1T'-WTe2 (P21/m) by r2SCAN+rVV10 -> shear elastic modulus 18.6 GPa, Young's modulus of elasticity 48.7 GPa, transverse contraction ratio 0.31, density ρ 9.23 g cm⁻³, bulk modulus B 30.2 GPa, universal anisotropy factor A$_U$ 32; vs measured: WTe2 (Pmn21): Young's modulus 149.1 GPa (monolayer); WTe2 (orthorhombic, Pmn21): density 9.44 g/cm³
strontium copper arsenide Sr$_3$Cu$_4$As$_4$ (P$\bar{3}$m1) by r²SCAN -> λ$_{dip}$ (reflectance) 740 nm, reflectance at the dip 23 %
TiVMn (Imma) by r²SCAN -> formation energy -0.14 eV per atom
Rb3ScCr2Se6 (C2/m) by r2SCAN+rVV10 -> average Bader charge of Rb 0.77 e, average Bader charge of Sc 1.82 e, average Bader charge of Cr 1.30 e, average Bader charge of Se -1.12 e
FeOTe (Pmma) by r2SCAN+rVV10 -> Fe–O nearest-neighbor distance 1.95 Å, Fe–Te nearest-neighbor distance 2.90 Å
Ca2CuRuO6 (P21/c) by r²SCAN -> single-crystal elastic constant C11 245 GPa, single-crystal elastic constant C12 121 GPa, single-crystal elastic constant C13 116 GPa, single-crystal elastic constant C22 249 GPa, single-crystal elastic constant C23 120 GPa, single-crystal elastic constant C33 269 GPa
thallium barium copper chloride TlBaCu$_2$Cl$_6$ (C2/c) by r2SCAN+U+rVV10 -> Tl 6s orbital occupancy per atom 2.0, centre of gravity of the occupied Tl 6s states with respect to the Fermi energy -3.66 eV, Tl 6p orbital occupancy per atom 0.8, Ba 5p orbital occupancy per atom 6.0, centre of gravity of the occupied Ba 5p states with respect to the Fermi energy -12.21 eV, Cu 3d orbital occupancy per atom 9.6
potassium lead cerium bromide KPbCeBr$_6$ (P$\bar{3}$1c) by r2SCAN+U -> mean Bader basin volume V$_{Bader}$ of K 23.5 Å^3, mean Bader basin volume V$_{Bader}$ of Pb 25.6 Å^3, mean Bader basin volume V$_{Bader}$ of Ce 21.2 Å^3, mean Bader basin volume V$_{Bader}$ of Br 45.3 Å^3
thallium copper plutonium selenide TlCuPu$_2$Se$_4$ (Cmcm) by r2SCAN+rVV10 -> electric field gradient V$_{zz}$ at Tl 6.20 ×10²¹ V/m², EFG asymmetry (Tl) 0.20, electric field gradient V$_{zz}$ at Cu 1.89 ×10²¹ V/m², EFG asymmetry (Cu) 0.88, absolute value of eQV_zz/h at the copper nucleus 10.0 MHz, highest Cu NQR frequency 5.63 MHz
Ca-Mn-Ir compound Ca$_2$MnIr$_3$ (R$\bar{3}$m) by r²SCAN -> Ca 3d projected DOS at the Fermi level (states/eV per Ca atom) 0.16, Mn 3d projected DOS at the Fermi level (states/eV per Mn atom) 0.56, Ir 5d projected DOS at the Fermi level (states/eV per Ir atom) 1.04
Au$_8$GeSb$_2$ (C2/m) by r²SCAN -> unscreened Drude ħω_p 5.38 eV, lowest principal unscreened plasma frequency 4.45 eV, lowest-energy plasmon 10.51 eV, localised surface plasmon Q factor (−ε$_1$/ε$_2$) for 633 nm light 0.93, solar absorptance α$_s$ (opaque) 24 %, visible light transmission (VLT) through a 10 nm film 21 %
cesium sodium indium iodide Cs$_3$Na$_2$InI$_6$ (C2/m) by r2SCAN+rVV10 -> volume 45.0 Å^3/atom